Formula; Space group; System; Functional; Result
hexagonal CuBa₂S₃; #174; with the lattice vectors of Ba₂CuSe₃; PBEsol; "mean distance to the nearest neighbour 2.548 Å; mean distance from the S site to its first shell of neighbours 2.237 Å"
kesterite CZTS; -; applied [100]–[001] shear of +1.12%; PBE; "mean distance to the nearest neighbour 2.344 Å; shortest distance from Sn to its first shell of neighbours 2.467 Å; longest distance from Sn to its first shell of neighbours 2.473 Å"
SnTiSe₄; -; 2D sheet, with the lattice vectors of HfSnSe₄; PBEsol; "mean distance to the nearest neighbour 2.601 Å; height between the outermost atoms 3.061 Å; mean distance from the Ti site to its 6 nearest neighbours 2.583 Å"
cubic Al₂Ni; #225; with the lattice vectors of AuAl₂; PBEsol; "mean distance to the nearest neighbour 2.598 Å; mean distance from the Ni site to its 8 nearest neighbours 2.598 Å"